## cubic IrCoMnGe [F-43m, cubic]
PBEsol results
current polarization (j_maj − j_min)/(j_maj + j_min): 100 %